| Compound | System | Theory | Remark | Depth of the projectile (at 36.9 fs) [Å] | Depth of the projectile (at 42.9 fs) [Å] | Depth of the projectile (at 79.1 fs) [Å] | Depth of the projectile (at 183.7 fs) [Å] | Depth of the projectile (at 365.9 fs) [Å] | Depth of the projectile (at 504 fs) [Å] |
|---|---|---|---|---|---|---|---|---|---|
| initially bare monoclinic HfO2(-111), after adding 10.7 HCl per nm² | one impact of a neutral 25 eV Ar atom, normal incidence, impact parameters 1.65 Å to Cl (1.4 Å deep) and 0.67 Å to H (4.0 Å deep), slab at 0 K, depth measured from the topmost host atom, positive inward | r²SCAN molecular dynamics | one trajectory, not a mean | -0.82 | -0.17 | 3.17 | 3.63 | 0.92 | -1.54 |